{"formula": "InGaZnO4 (amorphous, low density, 5.24 g/cm³)", "case": "O atom (neighbours Zn at 1.85 Å (which has 3 O), Ga at 1.88 Å (4 O), Zn at 2.00 Å (4 O), Zn at 2.09 Å (4 O)), sample from quench run 5, no defects, structurally rearranged to lower energy, line broadening of 1 eV, absolute energy scale set by the measured peak of ZnO", "xc": "LAK with a full core hole on r²SCAN geometries", "remark": "not checked against measurements; a learned potential made the glass", "oxygen K-edge photoabsorption cross section at peak 1 of 2 [Mb]": 1.17, "X-ray absorption cross-section σ at the 2nd of 2 O K-edge peaks [Mb]": 0.47}